Computed values

Compound  Symmetry  System  Method  Mean in-plane tensile surface stress [N/m]
Zn₂Cu₂Mg₃P₄  P3̄m1  (0001) surface, outermost layer Zn, subsurface P  r²SCAN  0.1